First-principles data

Task: estimate the r2SCAN+U result for vacancy-ordered double perovskite cesium hexachloromolybdate(IV) (Fm-3m).
Answer: calculated smallest direct gap 1.40 eV

Task: estimate the HSE06 result for K2SnBr6 (potassium hexabromostannate) (Pnnm).
Answer: calculated smallest direct gap 3.08 eV

Q: What does HSEsol give for KSnP (potassium tin phosphide) (R-3m)?
A: The calculated smallest direct gap is 1.45 eV, the theoretical density is 3.66 g/cm3 and the decomposition energy (negative if stable) is 8 meV/atom.

Task: estimate the HSE06 result for Pd5Br2Cl8 (C2/m).
Answer: calculated smallest direct gap 2.09 eV